Compound & Space group & Case & Functional & Remark & Calculated electronic band gap [eV] \\
\hline
Ru2IrAg & Pmm2 & -1% biaxial strain in the (001) plane & LDA & - & 0.00 \\
Cd2Mn2SeTe3 & Cm & - & PBEsol & doubtful: the gap is so narrow that the bands may be crossed or inverted & 0.02 \\